Within PET-OMat-S+D3(BJ) (machine-learned potential), As_{S} in hexagonal Ga2SeS (P63mc) (doped at 1 in 8, biaxially strained by -1.5% in the (0001) plane) is found to have a substitution energy E_sub of 1.80 eV.

Within r2SCAN+D3(BJ), orthorhombic WMoSSe3 (Pmn21) is found to have an E_f of -0.77 eV atom⁻¹.

The (11-20) surface of Si2CGe (R3m) (5.1 Å film) was studied in DFT (PBEsol), where its density of electronic states g(E) within roughly 0.2 eV on either side of the Fermi level equals 0.327 states/eV per atom.

Within DFT (PBEsol), P2-NaCoO2 (P63/mmc) is found to have a calculated largest eigenvalue gap in the neighborhood of the Fermi level of 0.782 eV and a calculated energy gap between occupied and unoccupied states of 0.782 eV.

N_{Ge} in cubic Si4GeC3 (P-43m) (sublattice concentration 1/4) was studied in DFT (PBE), where its length of lattice vector a equals 4.593 Å, its ⟨dNN⟩ (dopant site, 4-fold coordination) equals 1.940 Å and its ΔV/V (per-atom volumes) equals -5.806 %.

Within DFT (PBE), a (11-20)-oriented rhombohedral Al2PSb surface (R3m) (10.3 Å thick film) is found to have a calculated band gap of 0.41 eV.

Within DFT (PBEsol), neutral V_{Ga} in trigonal GaAl5N6 (P3m1) (cell size N_atoms = 48) is found to have a mean outward NN displacement Δr around the defect of 0.183 Å and a maximum atomic displacement in the host lattice of 0.192 Å.

A neutral V-on-Nb antisite in NbVN2 (Pmm2) (32-atom cell) was studied in DFT (PBE), where its density of electronic states g(E) within roughly 0.4 eV on either side of the Fermi level equals 0.194 states/eV per atom.